Calculated properties

When interstitial Ti in 4H-SiC (P63mc) (in its lowest form at each charge) is calculated with HSE (remark: not checked against measurements), the lowest principal elastic dipole moment at charge +1 and EF = Ev (positive sign: defect expands the lattice) is 6.8 eV, the intermediate principal component of the defect elastic dipole in charge state +1, Fermi energy at the valence-band maximum, positive for a defect that expands the host is 23.0 eV and the largest principal elastic dipole component, q = +1, Fermi level referenced to and set at the VBM (positive sign for lattice dilation) is 23.0 eV.